gaseous NiCp(allyl)⁻, doublet, anion of: (allyl)(cyclopentadienyl)nickel | ωB97X-D3(BJ) | center-to-ligand d_min(Ni–C): 1.965 Å | longest centre–ligand distance r_max(Ni–C): 2.517 Å | Cp-Ni-allyl angle: 169 degrees
gaseous Ni(CH2CHCH2)Cp | PBE0-D3(BJ) | shortest Ni-C coordination bond length, central Ni to ligand C: 1.918 Å | r_max(Ni–C) between the central atom and its ligands: 2.162 Å | intrinsic atomic orbital (IAO) charge on the central Ni: 0.88 e | Bader charge on the central Ni: 0.58 e
gaseous Ni(CO)3(N2)⁻, doublet, in loosely held pieces, anion of: tricarbonyl(dinitrogen)nickel | ωB97X-D3(BJ) | d_min(Ni–C): 1.767 Å | d_min(Ni–N): 4.106 Å
gaseous NiCp(OH)⁻, doublet, anion of: (cyclopentadienyl)(hydroxo)nickel | ωB97X-D3(BJ) | center-to-ligand d_min(Ni–C): 2.063 Å | longest centre–ligand distance r_max(Ni–C): 2.743 Å | d(Ni–O): 1.849 Å | Cp(centroid)–Ni–O angle: 159 degrees